1. HfTeS (space group P2/m), temperature: 600, bands: hse06: Boltzmann transport with scattering in proportion to the density of states (r²SCAN's bands fitted to HSE06's, with spin-orbit coupling) undoped Seebeck coefficient at 600 K (scattering rate proportional to the DOS) 159 μV/K